1. hydroxylated (001) face of monoclinic-phase HfO2 bearing 7.6 bridging OH groups per square nanometer, surface Hf atom (bonded to 6 O, and to Cl of the adsorbate; 1.1 Å below the adsorbate-free surface's top heavy atom) beside intact adsorbed AlCl3, coverage 0.95 per nm²: PBEsol ΔSCF on r²SCAN+rVV10 geometries (remark: its lab check passed, but had no case like this; its calibration, in a metal, may not carry over; at best metastable, as a reacted form is lower; less sure for a transition metal in a compound) Hf 4f7/2 BE (vs. E_vac of the adsorbate-free surface, one-point calibration to experiment) 21.40 eV